At the LAK on r2SCAN geometries level, heavily selenium-doped AlN (P63mc, 2.78% of the nitrogen replaced, 1.3×10²¹ dopant atoms/cm³) (periodic array of neutral dopants, at the undoped r2SCAN lattice, site symmetry m, no spin-orbit coupling) (remark: not checked against measurements) shows a fraction of the conduction band edge state on selenium of 0.9 % and a CBM exchange splitting ΔE_ex (minority − majority) of -0.122 eV.

At the r2SCAN+rVV10 on rev-vdW-DF2 geometries level, an ordered monolayer of the alkene C20H40 (C-H* + R-CH=CH2 → C-CH2CH2R*, R = octadecyl) on fully H-terminated diamond (111), i.e. one H atop each top-layer C (4.56 molecules per nm², 1 per cell) (remark: this kind of calculation missed its lab check; such changes were mostly too negative) shows a vacuum level shift ΔE_vac on coating, excluding band bending of -0.40 eV.

According to ωB97X-D3(BJ), the gas-phase reaction Mo(CO)5 + SiH3NHSiH3 → MoH(N(SiH3)2)(CO)5 (second reactant: a molecular model of an imide bridge; surface modeled: silicon nitride) (remark: the path may end in a higher isomer of the product) has a ΔZPVE from reactants to products of -5.6 kJ mol⁻¹.

According to rev-vdW-DF2, As substituting for one Al atom at a depth of 5.7 Å in Al-terminated NiAl(100) (remark: run without spin, though it may be magnetic) has a h_As above the clean-surface top atomic plane of -5.72 Å, an off-site displacement of As of 0.01 Å, an As–Ni nearest-neighbour distance of 2.46 Å, an As–Al nearest-neighbour distance of 2.88 Å, an AIM atomic charge q_As of -0.33 e and a maximum relaxation distance of any host atom of 0.07 Å.

According to r2SCAN+rVV10, ZnS (wurtzite), Cd content 8.33% of cation sites (stress-free, one quasi-random Zn44Cd4S48 cell) (remark: not checked against measurements) has a κ_⊥ (static, perpendicular to c, fixed strain) of 8.24, a clamped static relative permittivity along the c axis of 8.73, a high-frequency dielectric constant perpendicular to the c axis of 5.41 and a high-frequency relative permittivity ε_∞ along c of 5.52.

At the r²SCAN level, a Zn atom (bonded to 4 O; to 5 O without the defect; 2.79 Å from the defect) at interstitial H (charge +1; as a hydroxyl; nearest metals Zn at 2.4 Å, Zn at 2.4 Å, Zn at 2.5 Å, Zn at 2.6 Å and Zn at 2.8 Å) in amorphous Ga-Zn-O with Ga:Zn = 1:5 (remark: not checked against measurements; a learned potential made the glass; includes a lasting rearrangement of the glass; without the cell's charged background, about 0.2 eV higher per unit of positive charge; with the core hole its sign may differ) shows an initial-state Zn 1s core-level shift (CLS) from the mean Zn binding energy in the defect-free film of -0.16 eV and a ΔE_B(Zn 1s, initial state) with respect to the same site in the defect-free cell of -0.04 eV.

At the optB88-vdW//rev-vdW-DF2 level, Al(N(CH3)2)3 adsorbed on Al-terminated RuAl(100) precovered with 6.2 CO per nm² (1.61 nm² cell) (remark: the same calculation in rev-vdW-DF2 missed its lab check on clean surfaces; an adsorbed state may be short-lived; it binds differently on the clean surface) shows a coverage-induced change in adsorption energy from the clean surface (positive if weaker) of 2.08 eV.

At the HSE06 on r2SCAN geometries level, an O atom (bonded to 4 In at 2.13 to 2.23 Å) (the lower in coupling of 2 such) in amorphous In-Zn-O with In:Zn = 5:1 (defect-free, quenched sample 3) (remark: such values missed their lab check; a learned potential made the glass; the sign means little, as η is near 1) shows a C_Q (e²qQ/h) of ¹⁷O of -1.92 MHz.

At the PBEsol + Landauer transport level, B-decorated Σ3 (112)[1-10] coherent twin boundary of bcc W (interstitial, 2.71 solute atoms per nm²) (remark: the same calculation in r2SCAN missed its lab check on pure metals' clean boundaries; may not be converged) shows a RA_doped − RA_clean of 0.164 fΩ m², a specific resistance (resistance × area) of 1.13 fΩ m², a mean electron reflection probability of 50.9 % and an area-normalized Landauer conductance of 0.4517 ×10¹⁵ S/m².

According to LAK + defect scattering theory, V_Al–O_i in orthorhombic Al6Re (space group Cmcm, no. 63) (vacancy on the 8f Al site, in a hole beside the vacant site) (remark: not checked against measurements; only the initial slope, as a whole at.% may add far less) has a direction-averaged residual resistivity per atomic percent in the dilute limit of 74.9 μΩ cm per at.%.

According to harmonic transition-state theory on r2SCAN+rVV10//rev-vdW-DF2, the reaction HCl* → Cl* + H* on Si-terminated TaSi2(10-12) precovered with 5.2 Cl per nm² (1.53 nm² cell) (remark: the same calculation in rev-vdW-DF2 missed its lab check on clean surfaces' barriers; any barrier to entering the layer is left out) has a log10 of the reactive sticking coefficient at 300 °C, neglecting site blocking by the layer of -1.5.

At the r²SCAN level, the Si vacancy (V_Si) near the Al2O3/4H-SiC(0001) interface (5.9 Å into the 4H-SiC from interface 1, the Si face, (0001), of 4H-SiC against Al2O3, at a site bonded to 4 C, Fermi level at the VBM of 4H-SiC, against Si) (remark: one site in one model; the defect moves or rebonds away from this site; not checked against measurements) shows a formation energy for a defect charge of +2 of 4.76 eV, a formation energy for a defect charge of +1 of 5.74 eV and a formation energy for a defect charge of 0 of 7.37 eV.

According to ωB97M-V/SMD//B3LYP-D4 with no outer waters, Ti(NH3)(OH)(H2O)4²⁺ (aq) (octahedral, doublet) has a highest occupied molecular orbital (HOMO) energy of -8.774 eV, a LUMO eigenvalue (state may have diffuse character) of 0.352 eV, a ΔG_solv (implicit solvent) of -924.7 kJ mol⁻¹ and an electric dipole moment with respect to the center of mass of 9.42 D.

At the r²SCAN level, an O atom (bonded to 1 In, 1 Ga and 1 Zn; 3.44 Å from the defect) at an O vacancy holding one H (charge +1; as H on metal; the missing O was bonded to 2 Ga; nearest metals Ga at 1.8 Å, Ga at 2.4 Å, Zn at 2.7 Å, Ga at 2.9 Å and Zn at 3.0 Å) in a-InGaZnO (In:Ga:Zn = 1:4:1) (remark: not checked against measurements; a learned potential made the glass; without the cell's charged background, about 0.2 eV higher per unit of positive charge; with the core hole its sign may differ) shows an initial-state O 1s core-level shift (CLS) from the mean O binding energy in the defect-free film of -0.33 eV and a ΔE_B(O 1s, initial state) with respect to the same site in the defect-free cell of 0.10 eV.

At the RPBE//rev-vdW-DF2 level, the reaction IrCl(CO)3* → IrCl(CO)2* + CO* on the Al/Ir termination of IrAl(110) precovered by H at 7.8 per nm² (1.02 nm² cell) (remark: the layer rearranges into a higher form than its reference, and a lower one may exist; further bonds break past the saddle) shows a TS energy vs. gas-phase reactant of -0.96 eV and a ΔE_TS relative to the clean surface (gas-phase reference for both) of 0.47 eV.

At the r2SCAN+rVV10 level, the band of the skeletal bend at N bonded to two C, Hf and Si (one mode per cell) at the reacting site after the step Hf-O-H* + SiH(NMe2)3 → Hf-O-SiH(NMe2)2* + HNMe2 (earlier: HfCl4 binds at O-H and loses Cl as HCl, then H2O replaces the grafted group's Cl with OH, releasing HCl (three times)) on (101) surface of α-cristobalite SiO2 with 4.9 Q³ silanols/nm² (1.6 nm² cell) (remark: the product may have lower forms) shows a band composition (share of the assigned motion) of 56 %.

At the r2SCAN+rVV10 level, the reaction Mo(CO)6 → Mo(CO)5* + CO* (dissociative adsorption) on Mo(110) surface, no adsorbates or surface termination groups (1.12 nm² cell) (remark: this method missed its lab check on barriers; a higher saddle may lie on the way; the saddle covers only a later part of the step; the saddle covers only part of the step) shows an E_a,rev of 0.45 eV.

According to BEEF-vdW on rescaled rev-vdW-DF2 geometries, Sc in place of one Al atom 4.0 Å below the Al-terminated Al3Ta(110) surface (remark: the same calculation in rev-vdW-DF2 missed its lab check on pure metals) has an E_f(Sc_Al) with respect to solid Sc and Al of 0.68 eV.

At the HSE level, Ge_Si–Al_Si in 4H-SiC (space group P63mc, no. 186) (on the hexagonal site of Si and the hexagonal site of Si, net spin 1 μB at charge 0 and 0 μB at charge -1) (remark: the pair isn't bound at some charges) shows a (0/-) CTL above the VBM of 0.18 eV and a (0/-) CTL below the CBM of 2.96 eV.

At the RPBE//rev-vdW-DF2 level, the elementary step CH3CH2OH* → CH3CHOH* + H* on Ir(111) precovered with 1.9 cyclopentadienyl groups per nm² (1.61 nm² cell) (remark: the layer has a lower arrangement that the search missed; any barrier to entering the layer is left out) shows a TS energy vs. gas-phase reactant of 1.01 eV.

According to ωB97X-D3(BJ), the transition state of the gas-phase protolysis Ti(CH3CH(CH3)O)4 + CH3OH → Ti(CH3CH(CH3)O)3(CH3O) + CH3CH(CH3)OH (singlet path) has a breaking titanium–oxygen bond distance of 2.08 Å, a Mayer bond order (MBO) of the Ti–O bond being broken of 0.56, a breaking hydrogen–oxygen bond distance of 1.21 Å, a Mayer bond order (MBO) of the H–O bond being broken of 0.45, a bond-forming Ti···O distance of 2.05 Å and a Mayer bond index for the forming Ti-O bond of 0.58.

According to rev-vdW-DF2//r2SCAN+rVV10, the etch step *GaF + HF(g) → *GaF-F + H (on 1 As) (HF splitting its H-F bond; once the site has reacted with 1 HF) on bare GaAs(110) (1.35 nm² cell) (remark: not checked against measurements; a higher saddle may lie on the way; the saddle covers only a later part of the step) has an activation energy E_a with respect to the adsorbed reactant state of 0.73 eV and a ΔE‡ measured from the separated reactants of -0.11 eV.

According to HSE06+rVV10 on r2SCAN+rVV10 geometries, lone calcium atom on a free-standing one-layer 1H-MoSe2 membrane with a small pore of two neighbouring missing Se columns (remark: not checked against measurements; assumes that the spin changes freely; leaving the opening costs more) has a through-plane migration barrier across the sheet from the landing site of 0.98 eV.

At the HISS level, La_Hf–C_O in monoclinic HfO2 (on the O site with 3 Hf neighbours at a mean 2.08 Å, net spin 1 μB at charge +2 and 2 μB at charge +1, in a metastable form at charge +2) (remark: it has rearranged away from the named sites; one charge is never the lowest (negative U); such values missed their lab check) shows a structural relaxation energy of the q = +2 state from the atomic positions of the q = +1 state of 1.47 eV, a S_HR in charge state +2, from the geometry of charge state +1 of 39, a ħω_eff, charge state q = +2, along the +2/+1 configuration coordinate of 33 meV, a structural relaxation energy of the q = +1 state from the atomic positions of the q = +2 state of 1.59 eV, a S_HR in charge state +1, from the geometry of charge state +2 of 43 and a ħω_eff, charge state q = +1, along the +2/+1 configuration coordinate of 33 meV.